[HSE06] Lu2B (space group Fm-3m): average DOS within approximately ±0.2 eV of the Fermi level = 0.265 states/eV per atom, average electron speed at the Fermi level = 6.752 10⁵ m/s
[MACE-MPA-0 (machine-learned potential)] tetragonal HgNiSi2Y (space group I-4m2) (remark: without LO-TO splitting): highest phonon wavenumber at q = 0 (without LO–TO splitting) = 443 cm-1